First-principles data

orthorhombic lanthanum gold indium silicide (LaAuIn<sub>2</sub>Si) (Imm2); r2SCAN; density of states N(E) averaged over approximately E<sub>F</sub> ± 0.2 eV 0.264 states/eV per atom
trigonal Zr<sub>6</sub>C<sub>2</sub>N (P-31m); HSE06; density of states N(E) averaged over approximately E<sub>F</sub> ± 0.2 eV 0.634 states/eV per atom
hexagonal Y-Au compound YAu<sub>5</sub> (P6/mmm); r2SCAN; density of states N(E) averaged over approximately E<sub>F</sub> ± 0.2 eV 0.396 states/eV per atom; polarization-averaged intraband plasma energy 5.464 eV; free-carrier plasma energy in the ab plane 4.191 eV; unscreened plasma frequency along c 7.377 eV; orientation-averaged ρλ product 14.51 10⁻¹⁶ Ω m²; basal-plane ρλ 22.34 10⁻¹⁶ Ω m²
NbWTe4 (P2/m, #10); PBEsol; density of states N(E) averaged over approximately E<sub>F</sub> ± 0.2 eV 0.589 states/eV per atom